{"formula": "Al2O3 on As-terminated In0.5Ga0.5As(001)", "case": "As atom (bonded to 1 H at 1.53 Å, 2 Ga at 2.49 to 2.50 Å and 1 In at 2.66 Å; bonded to the added H; 9.7 Å into the In0.5Ga0.5As from the other interface) at interstitial H (charge +1; 9.0 Å into the In0.5Ga0.5As from the interface) in a stack", "xc": "HSE06 ΔSCF", "remark": "atoms' shifts narrowly missed their lab check; one small model of the interface; the alloy is an ordered stand-in", "As 3d core-level shift (CLS) referenced to the same atom in the defect-free cell [eV]": 0.90}